Simulation summary

gaseous MoOCl(NMe2)⁺, doublet, cation of: chloro(dimethylamido)oxomolybdenum by ωB97X-D3(BJ) => ZPE correction 2.382 eV
gaseous AlH(OiPr)⁺, singlet, cation of: hydrido(isopropoxo)aluminium by ωB97X-D3(BJ) => ZPE correction 2.883 eV